First-principles data

## CdI₂, sulfur-for-iodine substitution (S_I) in a sheet, 4.17% S-doped, at an in-plane biaxial strain of +1%
PBEsol results
height between the outermost atoms: 3.494 Å
mean distance from the doped site to its 3 nearest neighbours: 2.583 Å
change in area per atom: 0.000 %

## Cd₃SSeTe [P3m1], neutral cadmium-site vacancy (V_Cd) (next to 3 S and 1 Te), 36-atom simulation cell, with respect to the elemental phases
vdW-DF results
remark: doubtful: it includes the strain energy of another functional's geometry
defect formation energy: 2.64 eV

## Ta2O5 [Cmmm], (110) surface, 3.7 Å film
RPBE results
remark: doubtful: it includes the strain energy of another functional's geometry
surface energy: 0.34 J/m2

## (101̄0)-oriented WN surface [P6₃mc], 5.1 Å thick
SevenNet-l3i5 (machine-learned potential) results
surface energy: 1.19 J/m2